First-principles data

TiMnCuBe3 (R3m) (transition: Curie) was studied in r²SCAN linear response, where its linear-response mean-field estimate of the Curie point equals 1555 K, its linear-response Curie–Weiss temperature ΘCW equals 1555 K, its spin-wave bandwidth (linear response) equals 504 meV and its linear-response spin-wave stiffness constant equals 1906 meV Å².